Computed values

According to r²SCAN+rVV10, a surface Zn atom (bonded to 3 O, and to O of the adsorbate; 0.1 Å above the adsorbate-free surface's top heavy atom) beside reacted acetic acid (split into C2H3O2 (on Zn) and H (on O)) on bare wurtzite ZnO(10$\bar{1}$0) surface (coverage 0.75 per nm²) (remark: other products may be lower) has a shortest Zn–O bond of 1.90 Å, a max. Zn-O bond distance of 2.00 Å and a Zn–O bond length to the adsorbate of 1.96 Å.